Simulation summary

optB88-vdW//r²SCAN+rVV10 gives the reaction [C2H3O2]* + Hf(OtBu)4 → OtBu* + [C2H3O2]Hf(OtBu)3 (Hf(OtBu)4 = tetrakis(tert-butoxo)hafnium) at a full inhibitor layer of acetic acid (bound by AcOH + OH* → C2H3O2* + H2O; 3.4 per nm²) on amorphous SiO2 with 4.1 OH/nm² (supercell area of 1.45 nm²) (remark: not checked against measurements; one patch of a glass that a learned potential made; the slab has a lower form) a ΔEr for forming the adsorbed products from the non-interacting reactants of -1.56 eV and an overall energy change of reaction from isolated reactants to isolated products of -0.18 eV.
RPBE//rev-vdW-DF2 predicts that the bond scission of adsorbed Ru(PF3)3 that gives Ru(PF3)2* and PF3* on the Al-terminated (100) surface of RuAl (remark: this method puts whole depositions too far uphill; an adsorbate has partly split) has a reaction energy with each species adsorbed separately of -0.26 eV.
r²SCAN-D4/SMD//B3LYP-D4 gives the aqueous cleavage of the Ga-N bond of [Ga(OH)3-NH2]⁻ (a cluster model of GaN in an alkali) by water (hydrolysis in pure water, 3 additional explicit water molecules) (remark: this method missed its lab check; the metal has fewer neighbors than in many solids, so may react far more easily than its film; the metal may hold too few waters; ωB97M-V's barriers on metals are below measured ones) a free energy of activation ΔG_act (25 °C, max. rise from reactants or any prior minimum) of 9.5 kJ/mol and a log10 k (Eyring, per bond, k in s⁻¹, 25 °C, pure water) of 11.1.
HSE06 on r²SCAN geometries gives an In atom (neighbours O at 2.10, 2.11, 2.14, 2.21 and 2.38 Å; nearest metal Zn at 2.75 Å; 5.88 Å from the defect) at an O vacancy holding one H (charge 0; as H on metal; the missing O was bonded to 2 In and 1 Ga; nearest metals Ga at 1.6 Å, In at 2.3 Å, In at 3.2 Å, Ga at 3.3 Å and In at 3.6 Å) in a-InGaZnO4 (low density, 4.75 g/cc) (remark: not checked against measurements; a learned potential made the glass; this method's Ga and In couplings were 30 to 70% too small in two measured radicals; the isotropic part lacks core polarization; this form is never the stable one in HSE06) an isotropic part of the ¹¹⁵In hyperfine tensor of 105 MHz, a principal value of A(¹¹⁵In) with the smallest magnitude of 101 MHz, a principal ¹¹⁵In hyperfine coupling constant of intermediate magnitude of 101 MHz and an A_max(¹¹⁵In) (hyperfine principal value of largest magnitude) of 112 MHz.
transition-state theory on r²SCAN+rVV10 predicts that the reaction Ru(chd)(CO)3 → Ru(chd)(CO)2* + CO* (Ru(chd)(CO)3 = tricarbonyl(1,3-cyclohexadiene)ruthenium) at a full inhibitor layer of butanal (bound by butanal → C4H7O* + ½ H2; 3.8 per nm²) on clean ruthenium (0001) surface (lateral cell area 1.57 nm², under 10 Pa of gas) (remark: not checked against measurements; a product has no bond to the surface, and might desorb; an unconfirmed saddle; with estimated vibrations) has a decadic logarithm of the reverse reaction rate constant, k in s⁻¹, at 250 °C of -2.5.
HSE06 gives an adatom of O on free-standing monolayer MoS2 (2H) under 2% biaxial compression a ground-state charge for electron chemical potential at midgap of 0.00 e and a sole thermodynamically stable charge of 0.00 e.
PBEsol predicts that a rutile TiO2 supercell (16 formula units) containing 1 oxygen vacancy and 2 Bi substituting for Ti (lowest-energy configuration found, relaxed to zero stress, space group Cm, parent rutile axes with a ≤ b) (remark: not checked against measurements; the rutile cell can't hold a distortion that may lower it; undoped rutile TiO2 comes out much too soft; includes local shifts around the defects) has an average a-axis polar displacement of titanium atoms of 0.026 Å, a b component of the average Ti polar displacement of 0.026 Å and an avg. Ti polar shift ∥ c of 0.041 Å.
rev-vdW-DF2 predicts that S in place of one Al atom in the top plane of the Al-terminated Al3Ti(110) surface has a height of S relative to the top atomic plane of the clean surface of -0.26 Å, an off-site displacement of S of 0.26 Å, a S–Al NN distance of 2.44 Å, a S–Ti NN distance of 2.65 Å, a QTAIM charge of S of -1.45 e and a maximum relaxation distance of any host atom of 0.11 Å.
r²SCAN-D4//ωB97X-D3(BJ) gives gaseous TiBr3 (name: titanium tribromide) (remark: not checked against measurements) an IE_ad of 8.38 eV, an E(neutral) − E(anion) with both at the neutral equilibrium geometry of 1.67 eV, an adiabatic electron affinity EA_ad of 2.03 eV and a VDE (anion) of 2.43 eV.
HSE06 (relaxed in HSE06) gives the N_O defect in a-Ga-Zn-O (Ga/Zn = 5/1) (O site, originally CN = 3 with r(O–Ga) = 1.81, 1.84 Å and r(O–Zn) = 2.08 Å) (remark: a learned potential made the glass; not checked against measurements, and a related check on crystals missed; the RPA puts such levels lower in energy; one site in one model) a (+1/-1) CTL below the CBM of 1.67 eV.
HISS gives V_O defect in amorphous In-Ga-Zn oxide, In/Ga/Zn = 2/1/2 (simulation cell of 161 atoms, sample ID 5, Fermi level at the conduction band bottom, energies vs. ½O2) (remark: a learned potential made the glass; not checked against measurements) a formation energy at the most stable site in charge state 0 of 2.72 eV.
r²SCAN+rVV10 predicts that the removal of one surface atom as H2O(g) on hydroxylated monoclinic HfO2(-111), with 2.3 terminal OH and 2.3 bridging OH per nm², after adsorbing 6.1 HF per nm² (1.31 nm² cell) (remark: not checked against measurements; a rebuilt layer, which a real surface needn't reach; an upper bound) has a ΔE_removal at the most favorable site found, with any ligands drawn from the surface of 0.76 eV.
RPBE predicts that Ir in Fm-3m (sheared along [-1-12] on (111), cell otherwise free to relax) (remark: the same calculation in r2SCAN missed its lab check; in r2SCAN an instability sets in before the peak) has a τ_ideal (true shear stress, first peak) of 26.8 GPa.
r²SCAN-D4//ωB97X-D3(BJ) predicts that gaseous B(CH2Ph)Cl2 (name: (benzyl)dichloroborane) (remark: not checked against measurements) has an adiabatic electron affinity EA_ad of 0.52 eV and a VDE (anion) of 1.45 eV.
r²SCAN+rVV10 predicts that pseudomorphic Pd on Au(110) (remark: this method missed its lab check on wetting) has a mean adatom binding energy in the first ML, gas-phase atom reference (positive = bound) of 4.29 eV and an energy per film atom to move the first monolayer from on top of the substrate to just below its top layer of -0.26 eV.
DD-r²SCAN predicts that a C_i center in alpha-Al2O3 in R-3c (total magnetic moment 1 μB for q = +3 and 0 μB for q = +2) (remark: the same atoms are lower as another defect) has a (+3/+2) CTL above the VBM of 3.56 eV and a (+3/+2) CTL below the CBM of 6.59 eV.